{"formula": "TiO", "sg": "P-62m", "xc": "r2SCAN+rVV10", "G [GPa]": 148, "E [GPa]": 368}
{"formula": "zirconium tungsten selenide (ZrW17Se36)", "sg": "P-6m2", "xc": "r2SCAN+rVV10", "ΔH_f [eV atom⁻¹]": -0.64}
{"formula": "Zn7SrBa8As8F8", "sg": "I-4m2", "xc": "r2SCANh", "calculated band-gap energy [eV]": 1.47}
{"formula": "Pb7SiO16", "sg": "Immm", "xc": "r2SCAN", "calculated band-gap energy [eV]": 0.00}